Calculated properties

formula  space group  functional  result
MgLa2P2  P4/mbm, #127  r2SCAN  interband part of Im ε(ω) at a photon energy of 0.5 eV 12; interband part of Im ε(ω) at a photon energy of 0.75 eV 6.5; interband part of Im ε(ω) at a photon energy of 1 eV 4.4; interband part of Im ε(ω) at a photon energy of 1.25 eV 6.6; interband part of Im ε(ω) at a photon energy of 1.5 eV 13; interband part of Im ε(ω) at a photon energy of 2 eV 18
Ag6InBi  Pmm2  r2SCAN  interband part of Im ε(ω) at a photon energy of 3 eV 11; interband part of Im ε(ω) at a photon energy of 5 eV 3.8
InAg4Mg  C2/m, #12  r2SCAN  interband part of Im ε(ω) at a photon energy of 0.5 eV 32; interband part of Im ε(ω) at a photon energy of 0.75 eV 42; interband part of Im ε(ω) at a photon energy of 1 eV 26; interband part of Im ε(ω) at a photon energy of 1.25 eV 13; interband part of Im ε(ω) at a photon energy of 1.5 eV 10; interband part of Im ε(ω) at a photon energy of 2 eV 9.9
Ga3In2Ag8  P2/m, #10  r2SCAN  interband part of Im ε(ω) at a photon energy of 3 eV 7.2; interband part of Im ε(ω) at a photon energy of 5 eV 3.3
Zn2Pd2Mg7  C2/m, #12  r2SCAN  interband part of Im ε(ω) at a photon energy of 0.5 eV 70; interband part of Im ε(ω) at a photon energy of 0.75 eV 52; interband part of Im ε(ω) at a photon energy of 1 eV 39; interband part of Im ε(ω) at a photon energy of 1.25 eV 33; interband part of Im ε(ω) at a photon energy of 1.5 eV 29; interband part of Im ε(ω) at a photon energy of 2 eV 17
GaAg2Sr2  C2/m, #12  r2SCAN  interband part of Im ε(ω) at a photon energy of 0.5 eV 76; interband part of Im ε(ω) at a photon energy of 0.75 eV 39; interband part of Im ε(ω) at a photon energy of 1 eV 30; interband part of Im ε(ω) at a photon energy of 1.25 eV 19; interband part of Im ε(ω) at a photon energy of 1.5 eV 17; interband part of Im ε(ω) at a photon energy of 2 eV 13
In4ZnPd5  P4/mmm, #123  r2SCAN  interband part of Im ε(ω) at a photon energy of 0.5 eV 68; interband part of Im ε(ω) at a photon energy of 0.75 eV 20; interband part of Im ε(ω) at a photon energy of 1 eV 7.3; interband part of Im ε(ω) at a photon energy of 1.25 eV 3.9; interband part of Im ε(ω) at a photon energy of 1.5 eV 2.5; interband part of Im ε(ω) at a photon energy of 2 eV 4.0
PtPd6Ti2  C2/m, #12  r2SCAN  interband part of Im ε(ω) at a photon energy of 3 eV 22; interband part of Im ε(ω) at a photon energy of 5 eV 5.7